Computed values

GGA-PBEsol gives ordered Sc0.6In0.4N (R-3m) (-1.5% biaxial strain parallel to (0001)) a calculated minimum vertical band gap of 1.645 eV.
HSE06@PBE gives In2PCl (P-6m2) a calculated minimum vertical band gap of 1.185 eV.
BLYP gives ordered SrHf0.5Zr0.5O3 (I4/m) (biaxially strained by -3% in the (110) plane, cell otherwise fixed) a calculated minimum vertical band gap of 4.055 eV.
GGA-PBE gives ordered Al0.5Sc0.5N (C2/m) a calculated minimum vertical band gap of 1.687 eV.
PW91 predicts that ordered Ga0.25Sc0.75N (P-43m) (cell parameters taken from GaY3N4) has a calculated minimum vertical band gap of 1.383 eV.
LDA gives SnSeS (P-3m1) a calculated minimum vertical band gap of 0.773 eV.
GW (G₀W₀@PBE) gives wurtzite AlN (P63mc) a calculated minimum vertical band gap of 5.794 eV. When it is measured, the band gap is 6.2 eV (2H, direct).
HSE gives B4AlNAs4 (R3m) a calculated minimum vertical band gap of 1.810 eV.
PBE0@PBE predicts that CdPbSSe (R3m) has a calculated minimum vertical band gap of 1.984 eV.
GGA-PBEsol predicts that layered perovskite Na2La2Ti3O10 (under 2 GPa pressure) has a calculated minimum vertical band gap of 2.204 eV. Experiment gives Na2La2Ti3O10 (I4/mmm) at ambient pressure a band gap of 3.5 eV (powder).
GGA-PBE gives GaAl2PAs2 (P3m1) (+0.75% uniaxial strain along [0001]) a calculated minimum vertical band gap of 1.225 eV.
GGA-PBE gives TiSiC2 (P3m1) a calculated minimum vertical band gap of 1.378 eV.